formula & symmetry & case & theory & remark & result \\
\hline
barium tritelluride(2 0 1) surface & #113 & outermost layer a half layer of Ba, subsurface 3 Te, from the bulk band edges & r²SCAN+rVV10 & - & E_vac − E_CBM 3.6 eV \\
anhydrite (calcium sulfate) & - & Li_Ca center & DD-RSH-CAM & further charges may be stable & (0/-) acceptor level above the valence band 2.56 eV; (0/-) acceptor level below the conduction band 8.26 eV \\
TiSn3O8 (titanium tin oxide) & #71 & (0 1 0) surface, outermost layer 2 O, subsurface TiSn3O4, from the bulk band edges & DFT-r2SCAN & - & E_vac − E_CBM 5.7 eV \\
bixbyite scandium oxide & - & Si_Sc–v_Sc center & DFT-HSE06 & the host may rearrange around Si_Sc–v_Sc(+3); the host may rearrange around v_Sc(+2); a lower state of v_Sc(+2) may be missing & binding energy of the complex (Si_Sc⁺ + v_Sc²⁺ -> (Si_Sc–v_Sc)³⁺, isolated defects minus complex) 0.87 eV \\
NH4CsF2 & #62 & H_i center & r²SCAN with HSE06 band edges & - & (+/-) transition level above the valence band 5.35 eV; (+/-) transition level below the conduction band 2.37 eV \\
monoclinic HfO2 & P21/c & C on O's site next to La on Hf's site & DFT-r2SCAN & - & (3+/2+) triple donor level above the valence band 2.20 eV; (2+/0) transition level above the valence band 2.25 eV; (0/-) acceptor level above the valence band 2.50 eV; (-/2-) double acceptor level above the valence band 2.77 eV; (2-/3-) triple acceptor level above the valence band 3.13 eV \\
RbZn2(BO3)Cl2 & #155 & v_Rb center & r²SCAN with HSE06 band edges & - & no. of unpaired electrons for defect charge +1 0.00; no. of unpaired electrons for defect charge 0 1; no. of unpaired electrons for defect charge -1 0.00 \\
Nd-Re compound NdRe2 & #194 & (10-10) surface, outermost layer Nd2Re, subsurface 2 Re & DFT-r2SCAN & - & mean tensile surface stress (τ11 + τ22)/2 2.6 N/m \\